First-principles data

HSE06+D3 gives ZnGaPS (R3m) a calculated least direct gap of 2.95 eV, a calculated band gap with spin-orbit coupling of 2.76 eV, a density of 4.21 g/cm³ and an energy above competing phases of 29 meV/atom.

Boltzmann transport at a constant relaxation time (r²SCAN's bands fitted to HSE06's, with spin-orbit coupling) gives K$_5$AuI$_4$ (I4/mmm) (temperature: 600, bands: hse06, doping: 19) a Seebeck coefficient with 10¹⁹ electrons per cm³ at 600 K from the bands alone of -387 μV/K, a conductivity mass with 10¹⁹ electrons per cm³ at 600 K of 0.66 mₑ, a complexity factor with 10¹⁹ electrons per cm³ at 600 K of 1.9, a peak power factor with electrons at 600 K for 10 fs of 15.3 μW/(cm K²), a peak power factor with electrons at 600 K for 10 fs along the best axis of 23.0 μW/(cm K²) and a ratio of the best axis's peak power factor with electrons at 600 K to the worst axis's at that doping of 1000.